First-principles data

- Sc5AsTe5 (C2/m): r²SCAN+rVV10 C44 30.4 GPa, C55 50.0 GPa, C66 29.3 GPa, C15 -16.4 GPa, C25 1.5 GPa, C35 11.1 GPa
- EuRu2As2 (I4/mmm): r2SCAN Ru NQCC (absolute value) 28.2 MHz, highest Ru NQR frequency 8.45 MHz, principal EFG component V_zz at the As site 6.62 ×10²¹ V/m², EFG asymmetry parameter η at the As site 0.00, As NQCC (absolute value) 49.8 MHz, highest As NQR frequency 24.9 MHz
- Rb2MoCl6 (R-3m): HSE06 calculated E_g 1.50 eV
- Y2ScZnN (P4/mmm): r2SCAN small-sphere absorption in water over the 400–700 nm range 17 μm²/μm³, small-sphere absorption in water over the 700–1350 nm range 5.1 μm²/μm³